Formula  Case  Theory  Remark  Core-electron binding energy shift ΔCEBE of O 1s from the O mean in the defect-free film [eV]
a-InGaZnO4 at a low density of 5.24 g/cm³  O atom (neighbours Ga at 1.86 Å (which has 4 O), In at 2.19 Å (5 O), In at 2.33 Å (5 O), In at 2.36 Å (5 O)), pristine, quenched model 5  HSE06 ΔSCF on r2SCAN geometries  not checked against measurements; a learned potential made the glass  -0.04